Simulation summary

Within GGA-PBEsol, La2Lu4IrTe2 (space group Amm2) (remark: doubtful: the cell and its end members may not have kept one structure) is found to have a mixing enthalpy with respect to P6̄2m La₆IrTe₂ and P6̄2m Lu₆IrTe₂ of 119.6 meV atom⁻¹.